scheelite-type CaMoO4, +2% biaxial strain parallel to (001); GGA-PBEsol; strain energy Es 4.967 meV atom⁻¹; average in-plane stress (σxx + σyy)/2 (tensile > 0) 2.959 GPa
Ca4Ag intermetallic (I4/m); HSE; V/N 36.8 Å³/atom
V3Mo3Ge2Si (P-62m); r²SCAN; E_f -0.29 eV/atom
ScTiB4 (P6/mmm), 1 + 1 superlattice; PET-OMAD-S (machine-learned potential); K0 202 GPa